DFT results

r2SCAN predicts that a (111) slab of FeCoB (space group No. 69) has a work function φ of 4.38 eV. r2SCAN predicts that suanite (magnesium pyroborate) has a B_0 of 128 GPa.